Calculated properties

* tetragonal AgLiCdSiS4 (No. 82): MGGAC median photon energy of the optical transitions 7.443 eV
* arsenopyrite-type RhP2 (No. 14): GGA-PBEsol median photon energy of the optical transitions 3.197 eV
* rock-salt KBr: SCAN median photon energy of the optical transitions 9.880 eV
* monoclinic SnPb5S3Te3 (No. 8): GGA-PBEsol median photon energy of the optical transitions 2.087 eV
* Na3PS4 (Pmn21): r²SCANh median photon energy of the optical transitions 8.579 eV
* Ca2Sb2O2Se3 (C2/m): HSE median photon energy of the optical transitions 3.056 eV
* hexagonal PtS2 (No. 186): r²SCAN+D3(BJ) median photon energy of the optical transitions 3.077 eV
* pyrochlore Sc2Si2O7 (No. 227): LAK median photon energy of the optical transitions 10.27 eV
* M'-YTaO4: evGW@r²SCAN median photon energy of the optical transitions 11.59 eV
* B2CSe (I-42d): r²SCAN median photon energy of the optical transitions 6.952 eV
* CsTlCu2Ti2Se6 (Pm): BEEF-vdW median photon energy of the optical transitions 2.405 eV
* tetragonal Cs2NiBrCl5 (No. 107): LAK median photon energy of the optical transitions 3.669 eV